DFT results

When the CsCl-type RuAl(110) / 4 atomic planes of rock-salt TiN(001) / CsCl-type RuAl(110) junction (films in order from the bottom, supercell of 7/10/7 surface cells, strained ≤ 0.9% to match, close-packed rows of each film at 9° then 9° to those of the film below) is calculated with r2SCAN meta-GGA (remark: an idealized interface; a lower structure may exist), the net Bader charge of the lower RuAl layer normalised by area is -1.2 e/nm², the Bader charge per area on the TiN (positive = electron deficit) is 2.8 e/nm² and the Q_Bader/A of the upper RuAl is -1.5 e/nm².